DFT results

Q: What does mBJ give for cubic perovskite MnTlF₃ (+2% uniaxial strain along [001])?
A: The m_e* is 0.53 m0.

Task: estimate the r2SCAN result for CdAg₃KC₆N₆ [P312].
Answer: m_e* 0.57 m0

Task: estimate the r2SCAN result for Ge₂Bi₂Te₅ [Cm] (remark: doubtful: the gap is so narrow that the bands may be inverted).
Answer: m_e* 0.10 m0

Q: What does rSCAN give for GaAlSTeSe [P1] (-1.5% biaxial strain in the (100) plane)?
A: The m_e* is 0.32 m0.